Computed values

Task: estimate the optB88-vdW result for Si1 Sn1 in Cmc21.
Answer: energy of mixing from Si and Sn in the P63/mmc structure 165.1 meV/atom